First-principles data

Ca4Nb2O9(110) surface [P21/c] / r2SCAN meta-GGA / surface energy 1.09 J/m²
SrNd2Co2Si3O12 [I41/acd] / r2SCAN+U (remark: 4f moments left out; the magnetic order is undecided) / magnetic moment 0.00 μB per atom